Q: What does RPBE//rev-vdW-DF2 give for MoCl₄* → MoCl₃* + Cl* on the Si-terminated Mo₃Si(110) surface with 7.4 CH₃/nm² preadsorbed (cell cross-section 1.35 nm^2) (remark: the layer has a lower arrangement that the search missed; the layer rearranges into a higher form than its reference, and a lower one may exist)?
A: The transition-state energy referenced to the vapour-phase reactant is 4.05 eV.

Task: estimate the G0W0@ωB97X-D3(BJ)//ωB97X-D3(BJ) result for gaseous Cu(vtms) (name: (vinyltrimethylsilane)copper) (remark: not checked against measurements).
Answer: negative of the energy of occupied level 7 relative to vacuum, counted from the highest, degenerate levels grouped 11.3 eV, negative of the energy of occupied level 8 relative to vacuum, counted from the highest, degenerate levels grouped 11.8 eV, negative of the energy of occupied level 9 relative to vacuum, counted from the highest, degenerate levels grouped 13.9 eV, negative of the energy of occupied level 10 relative to vacuum, counted from the highest, degenerate levels grouped 14.1 eV, negative of the energy of occupied level 11 relative to vacuum, counted from the highest, degenerate levels grouped 14.5 eV and negative of the energy of occupied level 12 relative to vacuum, counted from the highest, degenerate levels grouped 14.9 eV

Q: What does r²SCAN+rVV10 give for Ru at the coherent interface of Cu(111) with two sheets of h-BN (one solute atom per 0.66 nm², matched at 1:1 surface cells, rotated by 0°, BN strained by 0.7% and 0.7%) (remark: not checked against measurements; an idealized interface, with no sites tried inside the BN)?
A: The surface segregation energy, substitutional solute in bulk Cu to the Cu fracture surface, negative if bound is 0.16 eV.

Q: What does LAK on r²SCAN geometries give for silicon-doped GaP (F-43m) with a dopant concentration of 7.7×10²⁰ atoms/cm³ (3.12% of the phosphorus replaced) (periodically doped with neutral impurities, r2SCAN cell parameters from before doping, excluding SOC) (remark: not checked against measurements)?
A: The doped-to-undoped band velocity ratio at the Fermi surface, corrected for supercell band folding is 0.99, the unfolded-band spectral weight at kF is 77 %, the Si character of the band at the Fermi surface is 8.0 % and the replaced-atom character of the undoped band at the Fermi surface is 2.3 %.

Q: What does r²SCAN+rVV10 give for a gain peak (mostly the rock of CH3 bonded to C) in the infrared difference spectrum (after less before, reacting groups only, field normal to the surface, 20 cm-1 line width) of the step O-H* + Hf(OEt)4 → O-Hf(OEt)3* + EtOH on (101) surface of α-cristobalite SiO₂ with 4.9 Q³ silanols/nm² (supercell cross-section 1.6 nm²) (remark: not checked against measurements; the product may have lower forms)?
A: The IR intensity increase ΔI per cell, as one line of the same peak height is 15 km/mol.

Task: estimate the r²SCAN+rVV10 result for one Ar atom in amorphous La2Si2O7 (at one cell's bottleneck, in a ring of 4 La, 1 Si and 5 O atoms, centred 1.68 Å from the nearest atom of the undisturbed glass, closest contact Ar to O 2.60 Å, at the transition state) (remark: a learned potential made the glass; bonds of the glass change; one of the path's saddles is unconfirmed, so the barrier may be too low).
Answer: QTAIM charge of Ar -0.01 e, max. glass-atom displacement 1.58 Å and glass strain energy 1.70 eV

Q: What does r²SCAN+rVV10 give for the reaction Ga(CH3)3(g) → Ga(CH3)2* + CH3* (dissociative adsorption; Ga(CH3)2 goes to the N atom and CH3 to the Ga atom) at two top atoms that face each other across a trough (bare Ga and bare N) on adsorbate-free GaN(101̄0) (periodic surface cell, 1.32 nm²)?
A: The R(Ga-N) in the transition-state geometry, new bond is 2.08 Å, the R(C-Ga) in the transition-state geometry, new bond is 2.74 Å, the R(Ga-C) in the transition-state geometry, bond broken is 2.06 Å and the lower-bound estimate of the transition structure's imaginary frequency is 52 cm-1.

Q: What does HISS give for Ir on the Al site (Ir_Al) in wurtzite AlN (spin state with total moment 1 μB for defect charge +1 and 2 μB for defect charge 0) (remark: this method missed its lab check)?
A: The donor level (0/+) above Ev is 2.62 eV and the donor level (0/+) below Ec is 3.99 eV.

Q: What does r²SCAN ΔSCF on r²SCAN+rVV10 geometries give for a C atom (bonded to N and 2 C; one of 2 alike) of intact adsorbed benzotriazole on bare monoclinic ZrO2(-111) (coverage 0.75 per nm²) (remark: not checked against measurements)?
A: The core-level C 1s binding-energy shift (relative to C bonded to N and 2 C in gaseous benzotriazole, a mean over 2 such atoms) is 0.28 eV, the initial-state part of the C 1s shift (relative to C bonded to N and 2 C in gaseous benzotriazole, a mean over 2 such atoms) is 1.50 eV and the final-state (screening) part of the C 1s shift (relative to C bonded to N and 2 C in gaseous benzotriazole, a mean over 2 such atoms) is -1.22 eV.

Task: estimate the r²SCAN result for Cd substituting for Ga at the Ga core of a 30° Shockley partial in cubic GaAs [#216] (Burgers vector 1/6⟨112⟩, line along ⟨110⟩, glide plane (111), core structure: glide set, with its core atoms paired along the line, one defect per 16.0 Å of line).
Answer: Cd nearest-neighbour distance at the dislocation core (q = +1) 2.51 Å, Löwdin charge on Cd at the dislocation core in charge state +1 1.22 e, lowest-energy site to core center distance (q = +1) 0.7 Å and ΔV/V (Voronoi) of its most favorable site in the clean core (q = +1) -1.0 %

Q: What does optB86b-vdW on r²SCAN geometries give for Ni migration by the interstitial mechanism in TaB2 [P6/mmm] (remark: not checked against measurements; a lower path may be missing)?
A: The in-plane migration barrier, (001) plane is 3.00 eV, the migration energy for three-dimensional diffusion is 3.08 eV, the solution energy at the highest saddle point, relative to bulk Ni is 7.12 eV and the interstitial migration energy Em along a path that never takes a substitutional site is 0.28 eV.

Task: estimate the DD-PBE0 on HSE06 geometries result for Ge on P's site in zinc-blende GaP [F-43m] (charge 0, spin 1/2, about C1 symmetry, nucleus: P with 4 Ga at 2.35 to 2.37 Å, 3.83 Å from the atom with the most spin) (remark: sensitive to the k-mesh).
Answer: spin density integrated over the atom's Voronoi cell 0.028 electrons